Computed values

Q: What does HSE06 give for a C dopant on a N site (site 1 of 3) in Y$_2$Sc$_3$InN$_6$ [C2] (on 1 of 18 sublattice sites)?
A: The substitution energy is 4.18 eV.

Q: What does HSE06 give for Mg substituting for V in V [Im-3m] (1 in 32) (remark: doubtful: it includes the strain energy of another functional's geometry)?
A: The substitution energy is 1.27 eV.

Q: What does AM05 give for an Ag dopant on a Zr site in Co$_2$ZrSi$_2$ [I4/mmm] (on 1 of 5 sublattice sites) (remark: doubtful: it includes the strain energy of another functional's geometry)?
A: The substitution energy is 3.80 eV.

Q: What does r²SCAN give for an As dopant on a Se site (site 5 of 8) in ordered Ga$_{0.75}$Al$_{0.25}$Se [P3m1] (on 1 of 24 sublattice sites) (remark: doubtful: it includes the strain energy of another functional's geometry)?
A: The substitution energy is 1.62 eV.

Q: What does r2SCAN+rVV10 give for a S dopant on a Se site (3-fold site) in In$_2$ZrSe$_3$ [P2$_1$/m] (on 1 of 12 sublattice sites)?
A: The substitution energy is -0.44 eV.

Q: What does LDA give for Mn substituting for Ge in β-Ge3N4 [P63/m] (1 in 18) (remark: doubtful: it includes the strain energy of another functional's geometry)?
A: The substitution energy is 1.61 eV.

Task: estimate the SCAN+rVV10 result for an Al dopant on a Si site in K$_2$SiP$_2$ [Ibam] (on 1 of 6 sublattice sites) (remark: doubtful: it includes the strain energy of another functional's geometry).
Answer: substitution energy 0.11 eV

Q: What does rVV10 give for Ag substituting for Se (site 2 of 3) in HfSe3 [P21/m] (1 in 24) (remark: doubtful)?
A: The substitution energy is 0.38 eV.